DFT results

Q: What does DD-PBE0 on HSE06 geometries give for the N-Sn pair (N_O–Sn_Ga) in β-Ga2O3 (charge +1, spin 1/2, on the Ga site with 6 O at a mean 2.00 Å and the O site with 3 Ga at a mean 1.87 Å, about Cs symmetry, nucleus: Ga with 6 O at 1.93 to 2.09 Å, 3.42 Å from the atom with the most spin) (remark: the isotropic part lacks core polarization)?
A: The isotropic hf interaction constant a of ⁶⁹Ga is -5.25 MHz and the axial hyperfine coupling constant b of ⁶⁹Ga (with A∥ = a + 2b) is 0.38 MHz.

Q: What does HSE06 give for the Ca-Mn pair (Ca_Ga–Mn_Ga) in wurtzite GaN (charge -1, spin 2, about Cs symmetry, nucleus: Ga with 4 N at 1.92 to 1.96 Å, 3.21 Å from the atom with the most spin, mean of 2 alike) (remark: the isotropic part lacks core polarization)?
A: The isotropic hf interaction constant a of ⁶⁹Ga is 14.3 MHz and the axial hyperfine coupling constant b of ⁶⁹Ga (with A∥ = a + 2b) is 0.99 MHz.